First-principles data

r2SCAN+rVV10 run on clean m-ZrO2(-111), surface Zr atom (bonded to 6 O, and to Cl of the adsorbate; 1.3 Å below the adsorbate-free surface's top heavy atom; one of 3 alike) beside intact adsorbed TiCl4, coverage = 0.75/nm2 finished: shortest Zr–O bond length = 2.03 Å, longest Zr-O bond distance = 2.20 Å, Zr–Cl bond length to the adsorbate = 2.79 Å